Simulation summary

| Formula | Space group | System | Method | Remark | Conduction-band effective mass [m_e] |
|---|---|---|---|---|---|
| ordered YSc₀.₅Al₀.₅Ga₂N₄ | No. 12 | - | rev-vdW-DF2 | - | 0.51 |
| AsO₁₀PTa₂ | No. 5 | - | PBE | doubtful | 1.09 |
| ordered Mg₀.₂₅Cd₀.₂₅Zn₀.₁₂₅Hg₀.₃₇₅Te | No. 8 | - | r2SCAN | - | 0.08 |
| CdTeMoO6 | P-421m | sheet, 2 layers | SCAN | - | 1.09 |
| AlIn₂N₅Y₂ | No. 44 | - | LDA | - | 0.20 |
| Mg4ZnO5 | Immm | - | LDA | - | 0.35 |
| ordered Sn₀.₇₅Si₀.₂₅S₀.₂₅Se₁.₇₅ | No. 1 | - | PBE | - | 0.33 |
| Mg₃Se₅TeZn₃ | No. 157 | - | AM05 | - | 0.14 |
| MoSeTe | P63mc | - | rev-vdW-DF2 | - | 0.54 |
| ordered ZnSe₀.₅Te₀.₂₅S₀.₂₅ | No. 121 | - | LDA | - | 0.10 |
| BN (boron nitride) | No. 187 | freestanding sheet, 4 layers thick | rev-vdW-DF2 | - | 0.53 |
| Hf₂S₆Zr | No. 12 | freestanding sheet, 1 layer thick | PBE+D3(BJ) | doubtful | 0.45 |
| ordered K₂.₅Na₀.₅AuO | No. 139 | - | r2SCAN | - | 0.38 |
| O₈PbSiZr₂ | No. 119 | - | PBE | - | 0.74 |
| CdCu₂S₄Ti | No. 121 | - | r2SCAN | - | 0.85 |
| ordered YSc₁.₅Al₀.₅N₃ | No. 12 | - | PBE | doubtful: the gap is so narrow that the bands may be inverted | 0.25 |
| PtSSe₅Sn₂ | No. 8 | - | rev-vdW-DF2 | - | 0.50 |
| rhombohedral SbI3 | R-3 | - | LDA | - | 0.45 |
| AgCs₄LiO₈V₂ | No. 8 | - | PBE | doubtful | 3.92 |
| F₄FeLi | No. 65 | - | PBEsol | not the ground state; doubtful | 5.57 |
| ordered W₀.₅Mo₀.₅STe | No. 8 | - | r2SCAN | doubtful | 0.56 |
| GeIn₂O₇Si | No. 8 | - | PBEsol | - | 0.29 |
| GeN₄O₂Si₂Ti | No. 1 | - | LDA | - | 1.92 |
| HfSnSiGeO8 | I-4 | - | PBE | - | 0.36 |
| ordered AlTa₀.₅Nb₀.₅O₄ | No. 8 | - | PBEsol | - | 2.44 |
| ordered SrBiO₂Br₀.₅Cl₀.₅ | No. 38 | - | r2SCAN | - | 0.67 |
| YAlO₃ (yttrium monoaluminate) | No. 155 | - | PBEsol | - | 0.48 |
| BiSbSnTe₄ | No. 160 | freestanding sheet, 1 layer thick | r²SCAN+rVV10 | - | 0.13 |
| 2H-WS2 | P63/mmc | sheet, 2 layers | LDA (VWN) | - | 0.60 |
| Li4SrN2 | I41/amd | - | vdW-DF-cx | - | 0.27 |
| AlInO₃ | No. 161 | - | PBEsol | - | 0.28 |
| Hf₃S₅Se | No. 146 | freestanding sheet, 2 layers thick | LDA | - | 0.41 |